amorphous indium gallium zinc oxide with an atomic ratio of In:Ga:Zn = 1:1:2, Zn atom (bonded to 3 O and 1 H; to 4 O without the defect; 1.68 Å from the defect) at an O vacancy holding two H (charge 0; as two H on metals; the missing O was bonded to 1 In, 1 Ga and 2 Zn; nearest metals In at 2.1 Å, Zn at 2.1 Å, Zn at 2.1 Å, Ga at 2.5 Å and Zn at 3.4 Å) | DFT (r2SCAN) (remark: such values missed their lab check; a learned potential made the glass) | quadrupole coupling C_Q of ⁶⁷Zn: 8.4 MHz | field-gradient asymmetry η: 0.89
single water molecule incorporated molecularly or as two hydroxyl groups in amorphous indium gallium zinc oxide (In:Ga:Zn = 2:1:2), averaged over sites bordering voids | DD-PBE0 (remark: a learned potential made the glass; not checked against measurements, and a related check on crystals missed) | energy as two hydroxyls less that as the whole molecule: -0.28 eV
hafnium zirconate (HfZrO4) (Pc, no. 7), nearest-neighbor W(Hf)–H(i) pair, spin-polarized, total moment 2 μB at charge state -1 and 1 μB at charge state -2, not the lowest-energy structure but a metastable one at charge state -2 | hybrid DFT (HSE06) | transition level above valence band (-1/-2): 4.75 eV | transition level below conduction band (-1/-2): 0.87 eV
LaF3(0001) surface, ligand transfer F* + Ga(CH3)3 → CH3* + GaF(CH3)2, which hands CH3 to a top La atom (originally bonded to 9 F), A = 1.33 nm² per surface cell | RPBE//r²SCAN+rVV10 (remark: r2SCAN+rVV10 missed its lab check on barriers; a higher saddle may lie on the way; a lower path may exist; the ligand ends on another atom) | overall barrier (largest rise from any state to a later one, desorption included): 1.86 eV
substitutional Se on the S site in a freestanding pentagonal PdS2 monolayer | rev-vdW-DF2 (remark: not checked against measurements) | formation energy when neutral (from solid Se and α-S): 0.15 eV
amorphous indium gallium zinc oxide with an atomic ratio of In:Ga:Zn = 10:1:1, In atom (bonded to 6 O; 3.75 Å from the defect) at an O vacancy (charge +2; the missing O was bonded to 2 In and 1 Ga; nearest metals Ga at 1.3 Å, In at 2.4 Å, In at 2.5 Å, Zn at 2.9 Å and In at 3.3 Å) | DFT (r2SCAN) (remark: not checked against measurements; a learned potential made the glass; includes a lasting rearrangement of the glass; without the cell's charged background, about 0.2 eV higher per unit of positive charge; with the core hole its sign may differ) | initial-state In 1s binding-energy shift (relative to its element's mean in the defect-free film): -0.03 eV | initial-state In 1s binding-energy shift (relative to the same atom without the defect): 0.32 eV
amorphous SiO2 (OH/Si = 1/6, modeled as Si36O75H6), reaction Si-O + CH3OH → Si-OCH3 + H-O of one molecule with one Si-O bond, one site chosen for a low-lying TS, d(Si–O) = 1.63 Å, ∠Si–O–Si = 136°, 4 O on the attacked Si, 2 Si on the leaving O | r²SCAN+rVV10 (remark: this method missed its lab check on reaction energies; the glass is a bond-switching model) | free energy of reaction (each gas at 1 bar, 25 °C): 0.39 eV | free energy of reaction (each gas at 1 bar, 400 °C): 1.02 eV | free energy of reaction (each gas at 1 bar, 900 °C): 1.80 eV
a-HfO2/1L-MoS2 heterostructure, Mo atom (bonded to 5 S at 2.36 to 2.40 Å and 1 Cl at 2.81 Å; bonded to the added Cl; 3.0 Å into the monolayer MoS2 from the other interface) at Cl on S's site with added H (charge 0; spin moment 2 μB; 0.5 Å into the monolayer MoS2 from the interface) in a stack | PBEsol ΔSCF on HSE06+D3(BJ) geometries (remark: atoms' shifts narrowly missed their lab check; one small model of the interface) | initial-state part of the Mo 3d shift (relative to the same atom without the defect): -0.59 eV | final-state (screening) part of the Mo 3d shift (relative to the same atom without the defect): -0.09 eV
Mo((CH3)3CNH)((CH3)3CN)N adsorbed on Mo/N-terminated β-Mo2N(001) | rev-vdW-DF2 (remark: this method missed its lab check) | formation energy (against Mo(s), CH4(g), NH3(g) and H2(g)): 2.94 eV
second transition state in the aqueous cleavage of the Ge-Ge bond of GeH(OH)2-GeH3 (a cluster model of germanium) by HF with H3O⁺, 3 further explicit waters, etchant at 1 mol/L, its parts already together, associative path; at this point: Ge-Ge breaks | B3LYP-D4/C-PCM | Ge-Ge distance (bond to the leaving group): 3.499 Å | magnitude of the imaginary frequency: 70 cm-1
alpha-Al2O3 (R-3c), Ag on Al's site, charge -1, spin 1/2, about C1 symmetry, nucleus: Ag with 6 O at 2.02 to 2.31 Å, part of the defect and with the most spin | hybrid DFT (HSE06) (remark: transition-metal guests' couplings missed their lab check; the orbital term is left out, and may be large) | principal ¹⁰⁷Ag hyperfine value (smallest in size): 22.2 MHz | principal ¹⁰⁷Ag hyperfine value (middle in size): 115 MHz | principal ¹⁰⁷Ag hyperfine value (largest in size): 148 MHz | core-polarization part of the isotropic ¹⁰⁷Ag hyperfine coupling: 21.5 MHz
pristine β-Ga2O3(010), surface Ga atom (bonded to 5 O; 1.7 Å below the adsorbate-free surface's top heavy atom) beside the adsorbed product of the step TiCl4 → TiCl3* + Cl*, at a coverage of 0.73/nm² | PBEsol ΔSCF on r²SCAN+rVV10 geometries (remark: its lab check passed, but had no case like this; the surface is metastable, as it has a lower form; the product may have lower forms) | core-level Ga 2p3/2 binding-energy shift (relative to the substrate's own line): 0.72 eV
Pt on Nb's site in amorphous NbN, mean over sites | PBEsol on r²SCAN geometries (remark: not checked against measurements; a learned potential made the glass) | substitution energy (against bulk Pt and bulk Nb): 2.48 eV
0.25 ML O(fcc)/Ir(111)-(2×2), C atom (bonded to O and Co, and to Ir of the surface; one of 2 alike) of intact adsorbed dicobalt hexacarbonyl tert-butylacetylene, at a coverage of 0.98/nm² | r²SCAN+rVV10 (remark: at best metastable, as a reacted form is lower) | bond length C-O: 1.18 Å | bond length C-Co: 1.87 Å | bond length C-Ir (to the surface): 2.05 Å | height above the adsorbate-free surface's top heavy atom: 0.9 Å
HfN (Fm-3m), free-standing 1.17 nm thick (111) film, 9 atomic layers, both faces Hf-terminated, 300 K, current along [10-1] | PBEsol + non-self-consistent spin-orbit coupling on rescaled r²SCAN geometries (remark: not checked against measurements; functionals differ widely on its moments) | ballistic conductance per width: 13.3 G₀/nm | ballistic conductance per cross-sectional area: 0.886 ×10¹⁵ S/m² | ratio to the bulk's ballistic conductance per area: 0.772 | ratio to the bulk's conductivity (at the same constant relaxation time): 0.256
C diffusion along the Σ19 (116)[1-10] symmetric tilt grain boundary in bcc Mo | DFT (r2SCAN) (remark: this method missed its lab check) | segregation energy from its most stable site in bulk Mo (negative if bound): -2.51 eV
tetragonal GeSi3 (P-4m2, no. 115), point defect Mg(Si), ordered alloy, 2g site coordinated by 2 Si and 2 Ge (mean distance 2.38 Å), elemental reservoirs | r²SCAN with HSE06 band edges (remark: not checked against measurements) | formation energy with Fermi level in mid gap: 2.26 eV | most stable charge with Fermi level in mid gap: -1 e
amorphous SiO2 with 4.1 F per nm², N atom (bonded to 2 H and C, and to Si of the surface) of intact adsorbed BuNH2, coverage 0.69 per nm² | r²SCAN on r²SCAN+rVV10 geometries (remark: one small patch, and a learned potential made the glass; the surface is metastable, as it has a lower form) | Bader charge of N (ground state): -1.35 e | Bader charge of N (with the core hole, counting its charge): -1.33 e | adsorbate's gain of Bader electrons with the core hole (which overstates the charge transfer): 0.16
gaseous TiF4(NH3), name: amminetetrafluorotitanium | CCSD(T)//ωB97X-D3(BJ) (remark: not checked against measurements) | vertical ionization energy: 12.91 eV | adiabatic ionization energy (the cation is in loosely held pieces): 10.39 eV | vertical electron affinity: 0.17 eV | adiabatic electron affinity: 1.11 eV
a 4-atom Nb cluster on bare AlN(10-10), lowest form found, unreacted with the surface | DFT-PBEsol (remark: the same calculation in r2SCAN+rVV10 missed its lab check; the flat form isn't level) | binding energy per atom against isolated adatoms (positive if bound): 1.51 eV | energy to detach one atom as an isolated adatom: 1.90 eV | energy per atom relative to the bulk metal: 1.81 eV | energy to split into adsorbed clusters of 2 and 2 atoms: 3.19 eV
diamond (carbon), point defect Hg(C), charge -1, spin 1/2, about C3v symmetry, nucleus: C with 4 C at 1.52 to 1.54 Å, 3.67 Å from the atom with the most spin, mean of 3 alike | PBEsol on HSE06 geometries (remark: a mean over unlike nuclei or directions) | isotropic ¹³C hyperfine coupling a: 5.98 MHz | axial ¹³C hyperfine coupling b (A∥ = a + 2b): 1.15 MHz | net spin on the atom (in its Voronoi cell): 0.008 electrons
the reaction Al(CH3)2Cl* → Al(CH3)Cl* + CH3* on Al-terminated γ-TiAl(110) precovered with 17.5 F per nm², 1.37 nm² cell | harmonic transition-state theory on r²SCAN+rVV10//rev-vdW-DF2 (remark: the same calculation in rev-vdW-DF2 missed its lab check on clean surfaces' barriers; the layer has a lower arrangement that the search missed; the barrier may be too high, as the path starts above the reactants' lowest state; the surface itself rearranges; the search may have missed a lower arrangement of the layer; may include a further rebuilding of the surface; any barrier to entering the layer is left out; DFT didn't follow the whole path; the slab's lower magnetic state isn't used; may be too fast, as any rise to the separated fragments isn't counted) | log10 of the reaction probability per collision from the gas (300 °C, if the layer doesn't block it): -2.8
a bilayer of H-MoSTe (S-Mo-Te from the bottom) with its upper layer shifted 7/12 of the cell's long diagonal from AbA AcA stacking, sites lettered from the bottom, anions in capitals, AbA BaB is at 1/3 | r²SCAN+rVV10 (remark: not checked against measurements; rough, as the gap is nearly or fully closed) | energy relative to AbA BaB stacking: 26.20 meV per unit cell | interlayer spacing between the facing atomic planes: 3.437 Å | electrostatic potential step (vacuum above minus below): 2600.0 mV
glassy TeO2, reaction Te-O + NH3 → Te-NH2 + H-O of one molecule with one Te-O bond, at one 1.84 Å bond picked for a low transition state, with the attacked Te bonded to 4 O, and the leaving O to 1 Te | rev-vdW-DF2 on r²SCAN+rVV10 geometries (remark: barely checked against measurements; a learned potential made the glass; probably about 0.2 eV too low, to judge by coupled cluster on molecules; the attacked bond doesn't fully break) | transition-state energy (relative to the free gas and the empty glass): 1.04 eV | activation barrier (from the molecule's lowest state beside the bond): 0.74 eV